Computed values

crystal & space group & theory & remark & electron effective mass [mₑ] \\
\hline
MgPb3Sn2Se6 & P3m1, no. 156 & HISS & - & 0.22 \\
Rb2ThAu2S4 & C2/m & DFT-r2SCAN & - & 0.42 \\
LiCa2PSe & P4/mmm, no. 123 & TASK & doubtful & 0.47 \\
Sr3Ca3SiS8 & R-3m, no. 166 & rev-vdW-DF2 & - & 0.36 \\